Calculated properties

GGA-PBE run on CdInAlO4 (space group R3m) finished: cell parameter a = 3.362 Å, c = 27.27 Å, calculated density = 5.940 g/cc, mean nearest-neighbour distance = 2.018 Å, minimum distance between any two atoms = 1.857 Å
r²SCAN run on MoReS2Te2 (space group Imm2), Sb dopant on a S site (Sb_S) (next to 2 Mo and 1 Re), 25% Sb finished: cell parameter a = 7.074 Å, b-axis lattice constant = 7.408 Å, c = 10.38 Å, average bond length at the dopant site (3 nearest neighbors) = 2.670 Å, relative change in mean atomic volume = 2.146 %
LDA run on RuCuAl4 (space group R-3m), Zn substituting for Al (10-fold site), 6.25% Zn finished: cell parameter a = 4.034 Å, c = 20.20 Å, average bond length at the dopant site (10 nearest neighbors) = 2.728 Å, relative change in mean atomic volume = -0.239 %
GGA-PBEsol run on IrCo3 (space group Cmmm), Zn substituting for Co (next to 8 Co and 4 Ir), 16.7% Zn finished: cell parameter a = 5.094 Å, b-axis lattice constant = 7.130 Å, c = 2.590 Å, average bond length at the dopant site (12 nearest neighbors) = 2.553 Å, relative change in mean atomic volume = 2.484 %